Simulation summary

Formula; Symmetry; Case; Theory; S (600 K, doping 1e+18 cm⁻³) [μV K⁻¹]; S (600 K, doping 1e+19 cm⁻³) [μV K⁻¹]; S (600 K, doping 1e+20 cm⁻³) [μV K⁻¹]; S (600 K, doping 1e+21 cm⁻³) [μV K⁻¹]
CdCON2H4Cl2; P-1; n-type carriers; HSE06 with spin–orbit coupling; -517; -321; -143; -28